Calculated properties

When Np2IrGa8 [P4/mmm] is calculated with r²SCAN, the largest atomic moment is 3.47 μB, the magnetisation is 0.00 T, the size of the spin polarisation at Fermi level is 0.0 % and the lead of parallel spins over the best other order is -55.2 meV per magnetic atom.
In the lab, MnF3 (monoclinic, C2/c) shows an ordered moment of 4 μB (for Mn, neutron diffraction). When manganese trifluoride [Fm-3m] is calculated with r2SCAN+U, the largest atomic moment is 3.83 μB, the magnetisation is 0.82 T and the lead of parallel spins over the best other order is 91 meV per magnetic atom.
When TcNbSrKO6 [P4mm] is calculated with r²SCAN, the largest atomic moment is 1.44 μB, the magnetisation is 0.00 T, the size of the spin polarisation at Fermi level is 0.0 % and the lead of parallel spins over the best other order is -384 meV per magnetic atom.
We ran r2SCAN+U on strontium cobalt rhodium oxide (Sr3Co2RhO9) [Cm] and found that its largest atomic moment is 2.82 μB, its magnetisation is 0.00 T and its lead of parallel spins over the best other order is -75 meV per magnetic atom.
When Ba3CeNiO6 [R-3c] is calculated with r²SCAN, the largest atomic moment is 1.60 μB, the magnetisation is 0.00 T and the lead of parallel spins over the best other order is -1 meV per magnetic atom.
We ran r²SCAN on Ta4UC2N3 [P63mc] and found that its largest atomic moment is 1.79 μB, its magnetisation is 0.00 T, its size of the spin polarisation at Fermi level is 0.0 % and its lead of parallel spins over the best other order is -13.5 meV per magnetic atom.
When potassium hexafluorocobaltate(III) [C2/m] is calculated with r2SCAN+U (remark: the magnetic order is undecided), the largest atomic moment is 3.16 μB, the magnetisation is 0.00 T and the lead of parallel spins over the best other order is 0.0 meV per magnetic atom.
When lithium vanadium sulfide (Li2VS2) [P-3m1] is calculated with r²SCAN, the largest atomic moment is 2.45 μB and the magnetisation is 0.00 T.
When sodium uranium osmium oxide (NaUOsO6) [Cm] is calculated with r²SCAN, the largest atomic moment is 1.18 μB, the magnetisation is 0.00 T and the lead of parallel spins over the best other order is -97.9 meV per magnetic atom.
We ran r²SCAN on manganese iron cobalt germanide (MnFeCo4Ge2) [P4/mmm] and found that its largest atomic moment is 3.31 μB, its magnetisation is 1.39 T, its size of the spin polarisation at Fermi level is 100 % and its lead of parallel spins over the best other order is 136 meV per magnetic atom.
We ran r2SCAN+U on barium iron chromium oxide (Ba2Fe4Cr2O11) [R-3c] and found that its largest atomic moment is 3.68 μB, its magnetisation is 0.00 T and its lead of parallel spins over the best other order is -236 meV per magnetic atom.
We ran r2SCAN+U+rVV10 on CoCa2O2Br2 [P3m1] and found that its largest atomic moment is 2.28 μB, its magnetisation is 0.00 T and its lead of parallel spins over the best other order is -3 meV per magnetic atom.